First-principles data

1. an isolated pair of neutral S and Te atoms, lowest electronic state found: scalar-relativistic r2SCAN highest occupied orbital energy (0.7 Å apart) -3.62 eV, highest occupied orbital energy (0.8 Å apart) -3.63 eV, highest occupied orbital energy (0.9 Å apart) -3.65 eV, highest occupied orbital energy (1 Å apart) -3.72 eV, highest occupied orbital energy (1.1 Å apart) -3.80 eV, highest occupied orbital energy (1.2 Å apart) -3.89 eV
2. isolated neutral Zr–Pt atom pair, lowest-energy electronic state found: scalar-relativistic r2SCAN highest occupied orbital energy (1.4 Å apart) -3.07 eV, highest occupied orbital energy (1.5 Å apart) -3.21 eV, highest occupied orbital energy (1.6 Å apart) -3.33 eV, highest occupied orbital energy (1.8 Å apart) -3.54 eV, highest occupied orbital energy (2 Å apart) -3.81 eV
3. isolated neutral Se–Cs atom pair, lowest-energy electronic state found: scalar-relativistic r2SCAN highest occupied orbital energy (1.3 Å apart) -2.39 eV, highest occupied orbital energy (1.4 Å apart) -2.37 eV, highest occupied orbital energy (1.5 Å apart) -2.33 eV, highest occupied orbital energy (1.6 Å apart) -2.28 eV, highest occupied orbital energy (1.8 Å apart) -2.29 eV, highest occupied orbital energy (2 Å apart) -3.09 eV
4. isolated neutral Fe–Ag atom pair, lowest-energy electronic state found: scalar-relativistic r2SCAN highest occupied orbital energy (2.2 Å apart) -3.51 eV
5. isolated neutral Li–Pb atom pair, lowest-energy electronic state found: scalar-relativistic r2SCAN highest occupied orbital energy (0.9 Å apart) -4.62 eV, highest occupied orbital energy (1 Å apart) -4.44 eV, highest occupied orbital energy (1.1 Å apart) -4.29 eV, highest occupied orbital energy (1.2 Å apart) -4.16 eV, highest occupied orbital energy (1.3 Å apart) -4.04 eV, highest occupied orbital energy (1.4 Å apart) -3.93 eV
6. isolated neutral Al–Ag atom pair, lowest-energy electronic state found: scalar-relativistic r2SCAN highest occupied orbital energy (1.1 Å apart) -4.40 eV, highest occupied orbital energy (1.2 Å apart) -4.14 eV, highest occupied orbital energy (1.3 Å apart) -3.97 eV, highest occupied orbital energy (1.4 Å apart) -3.85 eV, highest occupied orbital energy (1.5 Å apart) -4.14 eV, highest occupied orbital energy (1.6 Å apart) -4.20 eV
7. isolated neutral H–Xe atom pair, lowest-energy electronic state found: scalar-relativistic r2SCAN highest occupied orbital energy (0.25 Å apart) -2.28 eV, highest occupied orbital energy (0.3 Å apart) -2.27 eV, highest occupied orbital energy (0.35 Å apart) -2.28 eV, highest occupied orbital energy (0.4 Å apart) -2.28 eV, highest occupied orbital energy (0.45 Å apart) -2.29 eV, highest occupied orbital energy (0.5 Å apart) -2.29 eV
8. an isolated pair of neutral Rb and Pd atoms, lowest electronic state found: scalar-relativistic r2SCAN highest occupied orbital energy (1.3 Å apart) -3.04 eV, highest occupied orbital energy (1.4 Å apart) -3.02 eV, highest occupied orbital energy (1.5 Å apart) -2.99 eV, highest occupied orbital energy (1.6 Å apart) -2.98 eV, highest occupied orbital energy (1.8 Å apart) -2.99 eV, highest occupied orbital energy (2 Å apart) -3.05 eV
9. isolated neutral H–Pt atom pair, lowest-energy electronic state found: scalar-relativistic r2SCAN highest occupied orbital energy (0.07 Å apart) -6.20 eV, highest occupied orbital energy (0.1 Å apart) -6.22 eV, highest occupied orbital energy (0.125 Å apart) -6.23 eV, highest occupied orbital energy (0.15 Å apart) -6.24 eV, highest occupied orbital energy (0.2 Å apart) -6.25 eV, highest occupied orbital energy (0.25 Å apart) -6.26 eV
10. isolated neutral Nb–I atom pair, lowest-energy electronic state found: scalar-relativistic r2SCAN highest occupied orbital energy (1.4 Å apart) -3.84 eV, highest occupied orbital energy (1.5 Å apart) -4.48 eV, highest occupied orbital energy (1.6 Å apart) -4.28 eV, highest occupied orbital energy (1.8 Å apart) -3.34 eV, highest occupied orbital energy (2 Å apart) -3.50 eV, highest occupied orbital energy (2.2 Å apart) -3.78 eV
11. isolated neutral Cs–Ir atom pair, lowest-energy electronic state found: scalar-relativistic r2SCAN highest occupied orbital energy (0.4 Å apart) -4.27 eV, highest occupied orbital energy (0.45 Å apart) -3.45 eV, highest occupied orbital energy (0.5 Å apart) -3.08 eV, highest occupied orbital energy (0.6 Å apart) -3.24 eV, highest occupied orbital energy (0.7 Å apart) -3.37 eV, highest occupied orbital energy (0.8 Å apart) -2.20 eV
12. isolated neutral Mo–Cd atom pair, lowest-energy electronic state found: scalar-relativistic r2SCAN highest occupied orbital energy (0.8 Å apart) -3.16 eV, highest occupied orbital energy (0.9 Å apart) -3.57 eV, highest occupied orbital energy (1 Å apart) -3.98 eV, highest occupied orbital energy (1.1 Å apart) -4.19 eV, highest occupied orbital energy (1.2 Å apart) -4.09 eV, highest occupied orbital energy (1.3 Å apart) -3.67 eV
13. isolated neutral Rb–In atom pair, lowest-energy electronic state found: scalar-relativistic r2SCAN highest occupied orbital energy (0.7 Å apart) -3.34 eV, highest occupied orbital energy (0.8 Å apart) -3.46 eV, highest occupied orbital energy (0.9 Å apart) -3.40 eV, highest occupied orbital energy (1 Å apart) -3.44 eV, highest occupied orbital energy (1.1 Å apart) -3.46 eV, highest occupied orbital energy (1.2 Å apart) -3.44 eV
14. isolated neutral Ga–Te atom pair, lowest-energy electronic state found: scalar-relativistic r2SCAN highest occupied orbital energy (1.4 Å apart) -4.45 eV, highest occupied orbital energy (1.5 Å apart) -4.81 eV, highest occupied orbital energy (1.6 Å apart) -5.13 eV, highest occupied orbital energy (1.8 Å apart) -5.65 eV, highest occupied orbital energy (2 Å apart) -6.04 eV, highest occupied orbital energy (2.2 Å apart) -6.08 eV
15. an isolated pair of neutral Ar and Ag atoms, lowest electronic state found: scalar-relativistic r2SCAN highest occupied orbital energy (0.6 Å apart) -2.12 eV, highest occupied orbital energy (0.7 Å apart) -3.44 eV, highest occupied orbital energy (0.8 Å apart) -3.46 eV, highest occupied orbital energy (0.9 Å apart) -3.52 eV, highest occupied orbital energy (1 Å apart) -3.57 eV, highest occupied orbital energy (1.1 Å apart) -3.61 eV
16. isolated neutral Be–Mn atom pair, lowest-energy electronic state found: scalar-relativistic r2SCAN highest occupied orbital energy (0.1 Å apart) -2.76 eV, highest occupied orbital energy (0.125 Å apart) -5.04 eV, highest occupied orbital energy (0.15 Å apart) -5.07 eV, highest occupied orbital energy (0.2 Å apart) -5.10 eV, highest occupied orbital energy (0.25 Å apart) -5.12 eV, highest occupied orbital energy (0.3 Å apart) -5.03 eV